First-principles data

1. CsMnGe2Br8 (space group P-1): r2SCAN+U+rVV10 energy above hull 121 meV/atom, density 4.08 g/cm³